DFT results

yttrium aluminum boride YAlB$_4$ in P4/mmm, (111)-oriented surface | r²SCAN | surface energy σ 1.3 J/m2